Calculated properties

With GGA-PBEsol, we obtain for C40 TaGe<sub>2</sub> a formation enthalpy of -0.32 eV atom⁻¹.